Within derived from AMSET without the carriers' screening of phonons (r2SCAN's bands fitted to HSE06's, with spin-orbit coupling), and from the phonons' Boltzmann equation (r2SCAN), trigonal YSc2N3 (space group P-3m1) is found to have a peak n-type ZT at 300 K with the calculated lattice thermal conductivity of 0.05. monoclinic copper germanium sulfide was studied in derived from AMSET without the carriers' screening of phonons (r2SCAN's bands fitted to HSE06's, with spin-orbit coupling), and from the phonons' Boltzmann equation (r2SCAN), where its peak n-type ZT at 300 K with the calculated lattice thermal conductivity equals 0.0359.